First-principles data

interstitial hydrogen near the interface between Si₂N₂O and Si(001), 8.4 Å into the Si from interface 1, bonded to 2 Si at charge +1, bonded to 1 Si at charge -1 / r2SCAN meta-GGA (remark: one site in one model; the same calculation in HSE06 missed its lab check) / transition level above valence band of Si (+1/-1): 0.60 eV
O vacancy close to the Si(110)/SiO₂ interface, z = 3.4 Å into a-SiO₂ (z = 0 at interface 2), bonding neighbors: 2 Si / HISS (remark: one site in one model; one charge is only metastable; the carrier is trapped on other atoms nearby; its rebonding leaves an atom further out short of a bond; the same calculation in HSE06 missed its lab check) / transition level above valence band of Si (+1/0): -0.54 eV
an N vacancy with added H near the interface of Si3N4 on Si(001), 3.7 Å into the amorphous Si3N4 from interface 1 / HSE06 hybrid DFT (remark: one site in one model; one charge is only metastable; the glass itself may hold the carrier; the passivant doesn't stay bonded at the defect; its depth differs with its charge; this method missed its lab check) / transition level above valence band of Si (+1/0): -0.38 eV
B replacing one Si atom near the interface of the HfO₂/Si(001) stack after H addition, in amorphous HfO₂, 0.0 Å from interface 1, where the upper (001) face of Si meets HfO₂ / TASK (remark: one site in one model; the passivant doesn't stay bonded at the defect; includes a wider rearrangement of the stack; the same calculation in HSE06 missed its lab check) / transition level above valence band of Si (+2/0): 0.19 eV
P on Si's site with added H near the interface of HfO2/SiO2 on Si(001), d = 7.2 Å into Si, interface 1: upper Si(001)/SiO₂ / r2SCAN meta-GGA (remark: one site in one model; the passivant doesn't stay bonded at the defect; the same calculation in HSE06 missed its lab check) / transition level above valence band of Si (+2/0): 0.11 eV
O vacancy close to the Si(001)/Si₄O₅N₂ interface, z = 4.8 Å into a-Si₄O₅N₂ (z = 0 at interface 2), bonding neighbors: 2 Si / TASK (remark: one site in one model; one charge is only metastable; its rebonding leaves an atom further out short of a bond; not converged with the cell's size; the same calculation in HSE06 missed its lab check) / transition level above valence band of Si (+2/0): -0.55 eV